## HfWCSi in R3m, +2% uniaxial strain along [1-100]
MACE-MPA-0 (machine-learned potential) results
volume: 14.1 Å³ per atom